Simulation summary

* baddeleyite-type hafnium oxide, pair made of tin substituting for hafnium and strontium substituting for hafnium, most stable geometry for each charge state: hybrid DFT (HSE06) (remark: not checked against measurements) relaxation volume of the defect with charge -2, electron chemical potential at the VBM 15.7 Å³, ΔV_rel (q = -2, E_F = E_C) 15.6 Å³, dE_f/dε_∥ ((001) biaxial strain, tension positive, charge state -2, E_F = E_VBM) -285 meV/%, strain coefficient of the formation energy for uniaxial stress along [100], tension positive, charge state q = -2, E_F = VBM -169 meV/%